First-principles data

We ran Stillinger-Weber (force field) on ordered Cd0.5Zn0.5S0.5Se0.5 (space group #8) and found that its volume is 23.8 Å³/atom.
We ran PET-OMAD-S (machine-learned potential) on BAl2N3 (space group #156) (at 9 GPa) and found that its volume is 8.7 Å³/atom.